formula; symmetry; case; method; result
magnesium germanium nitride; P3m1; Fe_Ge, 1 in every 9, with +2% equibiaxial strain parallel to (0001) in the ordered crystal's frame; PBEsol; "cell length a 3.273 angstrom; unit-cell edge length c 5.272 angstrom; average distance from the impurity site to its closest neighbour 1.723 angstrom; volumetric strain based on volume per atom -0.827 %"
MgZnO₂(112̄0) surface; R3̄m; 7.6 Å thick; PBE; VBM depth below vacuum 4.80 eV
1T-HfSe2; P-3m1; sheet, 2 layers; optB88-vdW; energy of cleavage 0.40 J/m2
CdZn₅; P6̄m2; neutral V_Zn (site 3 of 3), 24-atom supercell, Cd-rich conditions; PET-OMAD-S (machine-learned potential); E_form 0.38 eV
Ga₃SbAs₂; P3m1; neutral V_Sb (site 1 of 2), 48-atom simulation cell, with respect to the elemental phases; PET-OMat-S (machine-learned potential); E_form 2.21 eV
palladium; -; (10-10) film, approximately 14 Å thick, with Ag on the outermost Pd sites; PBE; "mean nearest-neighbour (NN) spacing 2.766 angstrom; thickness t measured between outermost atomic centres 12.99 angstrom; distance from a substituted site to the nearest host atom in the film 2.844 angstrom"
2H-WSSe; P63mc; sheet, 1 layer; PBE; hole effective mass (harmonic mean over directions) 0.458 m₀
AgCuBr2; R3m; (11-20) surface, 8.4 Å film; HSEsol; E_vac − E_CBM 4.03 eV
monoclinic tricobalt tetraselenide; -; -; HSE03; calculated bandgap energy 0.00 eV
molybdenum sulfoselenide; P3̄m1; sheet, N = 2 layers; PET-MAD-S 1.6+D3(BJ) (machine-learned potential); energy of cleavage 0.48 J/m2
Al5P2As3; Imm2; (100) surface, 7.9 Å film; PBE+D4; E_vac − E_CBM 4.34 eV
Mg₂GaAl₃O₈; R3̄m; neutral V_Al, 28-atom simulation cell, with respect to the elemental phases; SevenNet-0 (machine-learned potential); E_form 11.72 eV